At the DFT (r2SCAN) level, the (0 0 1) surface plane of Sc3AsSe2 [No. 71] (Se-terminated, with Sc beneath) shows a surface energy of 0.86 J/m².
At the DFT (r2SCAN) level, the (1 1 0) surface plane of ZrNi4Ag [No. 216] (terminated by a half-occupied layer of Ni, with ZrNi2Ag beneath) shows a surface energy of 2.38 J/m².
According to r²SCAN+rVV10, the (1 0 -1) surface plane of Gd3CI3 [No. 11] (terminated by 2 I, with Gd beneath) has a surface energy of 0.34 J/m².
At the r²SCAN+rVV10 level, the (0001) surface plane of ScSiTe3 [No. 162] (terminated by 3 Te, with Si beneath) shows a surface energy of 0.14 J/m².
At the r²SCAN+U level, the (1 1 0) surface plane of inverse spinel nickel gallate [No. 91] (terminated by a half-occupied layer of Ga, with NiGaO4, Ga, NiGaO4, Ga, NiGaO4 and Ga beneath) shows a surface energy of 1.55 J/m².
According to DFT (r2SCAN), the (1 1 1) surface plane of Heusler Ni2TiIn (terminated by a half-occupied layer of In, with Ni beneath) has a surface energy of 1.97 J/m².
According to DFT (r2SCAN), the (1 0 0) surface plane of RuIrPdPt [No. 99] (terminated by a half-occupied layer of RuPd, with IrPt beneath) has a surface energy of 2.61 J/m².
At the r²SCAN+U level, the (2 0 -1) surface plane of Sr2Co(BO3)2 [No. 12] (O-terminated, with B beneath) shows a surface energy of 1.02 J/m².